orthorhombic CaNiO2 [Cmcm, No. 63]; DFT (LDA); theoretical Eg: 0.0 eV
monoclinic MgIn2Cl4 [C2/m, No. 12]; DD-RSH-CAM; theoretical Eg: 3.6 eV
trigonal BTe [P-3m1, No. 164]; rVV10 (remark: doubtful: two programs disagree under rVV10); theoretical Eg: 1.4 eV
FeNi4 [Immm]; WC; theoretical Eg: 0.0 eV